{"compound": "In2Te3Se2", "space_group": "Cmc21", "method": "HSE06", "calculated band gap [eV]": 1.22}